Simulation summary

At the r²SCAN+rVV10 level, C2/c Ta6S(10-1) on I-42m Zr3GeO8(001) (remark: this method failed a lab check: work of separation) shows a work of separation (WoS) of 2.44 J m⁻².
According to r²SCAN+rVV10, the cubic TiW(111) [bcc (111)]/hexagonal ZnS(0001)A [4H polytype] interface (remark: this method failed a lab check: work of separation) has a work of separation (WoS) of 2.34 J m⁻².
According to r²SCAN+rVV10, the orthorhombic Ni3B(001)/wurtzite-stannite Cu2CdSiS4(110) interface (remark: this method failed a lab check: work of separation) has a work of separation (WoS) of 1.84 J m⁻².
At the r²SCAN+rVV10 level, the ZrO2(210) (polar orthorhombic hafnia type)–TiN(001) interface (remark: this method failed a lab check: a work of adhesion's change between two substrates) shows an interfacial cleavage energy of 1.17 J m⁻², a W_adh (upper limit 2 × metal surface energy) of 1.17 J m⁻² and a contact angle (CA) of 110 degrees.
At the r²SCAN+rVV10 level, the orthorhombic ScSi(001)/rhombohedral Bi2Te2Se(0001) interface (remark: this method failed a lab check: work of separation) shows a work of separation (WoS) of 0.65 J m⁻².
According to r²SCAN+rVV10, the marcasite-type NiSb2(101)/cubic VN(100) interface has a work of separation (WoS) of 1.07 J m⁻², a closest atomic contact across the interface of 2.78 angstrom and a work function difference (film minus the substrate) of 0.91 eV.
According to r²SCAN+rVV10, the C49 ZrSi2(010)/orthorhombic perovskite BaTiO3(100) interface (remark: this method failed a lab check: work of separation) has a work of separation (WoS) of 2.34 J m⁻².
According to r²SCAN+rVV10, the orthorhombic Ca2Si(001)/monoclinic Ta2O5(100) interface has a work of separation (WoS) of 1.37 J m⁻², a closest atomic contact across the interface of 2.20 angstrom and an interface dipole of -2.02 eV.
According to r²SCAN+rVV10, the anti-K2NiF4-type Ca4P2O(110)/orthorhombic Sb2Se3(100) interface has a work of separation (WoS) of 0.66 J m⁻², a closest atomic contact across the interface of 2.50 angstrom and an interface dipole of -2.07 eV.
At the r²SCAN+rVV10 level, the hexagonal Nb5N6(10-10)/cubic LaSb(100) interface shows a work of separation (WoS) of 2.28 J m⁻², a closest atomic contact across the interface of 2.57 angstrom and a work function difference (film minus the substrate) of -0.29 eV.
At the r²SCAN+rVV10 level, the orthorhombic perovskite YScO3(100)/cubic ScPtSb(110) interface shows a work of separation (WoS) of 1.29 J m⁻², a closest atomic contact across the interface of 2.01 angstrom and an interface dipole of -0.39 eV.
At the r²SCAN+rVV10 level, the tetragonal Mo2B(211)/cubic SrZrO3(100) interface (remark: this method failed a lab check: work of separation) shows a work of separation (WoS) of 2.02 J m⁻².
At the r²SCAN+rVV10 level, the orthorhombic perovskite-structured NaTaO3(120)–K(110) interface (remark: this method failed a lab check: a work of adhesion's change between two substrates) shows an interfacial cleavage energy of 0.62 J m⁻², a W_adh (upper limit 2 × metal surface energy) of 0.26 J m⁻² and a contact angle (CA) of 0 degrees.
According to r²SCAN+rVV10, I-4 ZnGa2Te4(100) on I-42m Cu2CdGeSe4(001) has a work of separation (WoS) of 0.32 J m⁻², a closest atomic contact across the interface of 2.61 angstrom and an interface dipole of -0.63 eV.
According to r²SCAN+rVV10, the cubic BaS(100)/tetragonal HgCdTe2(001) [zincblende (100)] interface has a work of separation (WoS) of 0.47 J m⁻², a closest atomic contact across the interface of 2.71 angstrom and an interface dipole of -1.20 eV.
According to r²SCAN+rVV10, the spinel ZnRh2O4(110)/SiC(110) (F-43m) interface has a work of separation (WoS) of 3.45 J m⁻², a closest atomic contact across the interface of 1.45 angstrom and an interface dipole of -0.47 eV.
At the r²SCAN+rVV10 level, the hexagonal Zr(10-10)/trigonal MgAl2C2(10-11) interface (remark: this method failed a lab check: work of separation) shows a work of separation (WoS) of 2.69 J m⁻².
At the r²SCAN+rVV10 level, the Nb-ended 211 MAX-structured Nb2AlC(0001)–K(110) interface shows an interfacial cleavage energy of 1.09 J m⁻², a W_adh (upper limit 2 × metal surface energy) of 0.26 J m⁻², a contact angle (CA) of 0 degrees and a film–substrate separation of 3.23 angstrom.
According to r²SCAN+rVV10, Al(111) on NiSi2(111) (fluorite structure) (remark: this method failed its lab check) has an interfacial cleavage energy of 1.88 J m⁻², a W_adh (upper limit 2 × metal surface energy) of 1.88 J m⁻² and a contact angle (CA) of 34 degrees.
According to r²SCAN+rVV10, Mo(110) on SiC(110) (zinc blende structure) (remark: this method failed its lab check) has an interfacial cleavage energy of 4.17 J m⁻², a W_adh (upper limit 2 × metal surface energy) of 4.17 J m⁻² and a contact angle (CA) of 76 degrees.
At the r²SCAN+rVV10 level, the B1 CdO(100)/monoclinic PrNbO4(110) interface shows a work of separation (WoS) of 0.93 J m⁻², a closest atomic contact across the interface of 2.29 angstrom and an interface dipole of 0.60 eV.
At the r²SCAN+rVV10 level, Bi(0001) on B-ended ScB2(0001) (aluminium diboride structure) shows an interfacial cleavage energy of 1.45 J m⁻², a contact angle (CA) of 0 degrees and a film–substrate separation of 2.02 angstrom.
According to r²SCAN+rVV10, the cubic MgTe2(110)/orthorhombic YAlO3(100) interface has a work of separation (WoS) of 1.11 J m⁻², a closest atomic contact across the interface of 2.06 angstrom and an interface dipole of 1.44 eV.
According to r²SCAN+rVV10, the scheelite-structured CaWO4(001)–W(110) interface (remark: this method failed a lab check: a work of adhesion's change between two substrates) has an interfacial cleavage energy of 1.53 J m⁻², a W_adh (upper limit 2 × metal surface energy) of 1.53 J m⁻² and a contact angle (CA) of 128 degrees.
According to r²SCAN+rVV10, the TiO2(101) (anatase type)–Cd(0001) interface (remark: this method failed a lab check: a work of adhesion's change between two substrates) has an interfacial cleavage energy of 0.59 J m⁻², a W_adh (upper limit 2 × metal surface energy) of 0.59 J m⁻² and a contact angle (CA) of 73 degrees.
At the r²SCAN+rVV10 level, Pnma Nb2C(011) on P-6m2 MoC(10-10) shows a work of separation (WoS) of 3.68 J m⁻², a closest atomic contact across the interface of 1.51 angstrom and a work function difference (film minus the substrate) of -1.47 eV.
At the r²SCAN+rVV10 level, the C40-structured TaSi2(11−21)–Nb(110) interface (remark: this method failed its lab check) shows an interfacial cleavage energy of 4.16 J m⁻², a W_adh (upper limit 2 × metal surface energy) of 4.16 J m⁻² and a contact angle (CA) of 47 degrees.
At the r²SCAN+rVV10 level, the face-centered cubic Pd(100)/hexagonal Si3N4(10-10) interface (remark: this method failed a lab check: work of separation) shows a work of separation (WoS) of 2.68 J m⁻².
At the r²SCAN+rVV10 level, the cubic CoSi(100)/hexagonal CaAgAs(10-10) interface (remark: this method failed a lab check: work of separation) shows a work of separation (WoS) of 1.98 J m⁻².
At the r²SCAN+rVV10 level, P6/mmm YB2(11-20) on R-3m Sb(0001) shows a work of separation (WoS) of 1.34 J m⁻², a closest atomic contact across the interface of 2.23 angstrom and a work function difference (film minus the substrate) of -1.15 eV.
According to r²SCAN+rVV10, the V-ended cubic perovskite-structured SrVO3(001)–W(110) interface has an interfacial cleavage energy of 3.62 J m⁻², a W_adh (upper limit 2 × metal surface energy) of 3.62 J m⁻², a contact angle (CA) of 94 degrees and a film–substrate separation of 1.77 angstrom.
At the r²SCAN+rVV10 level, Pm-3m TiRu(100) on P4/nmm BaZrN2(001) (remark: this method failed a lab check: work of separation) shows a work of separation (WoS) of 1.81 J m⁻².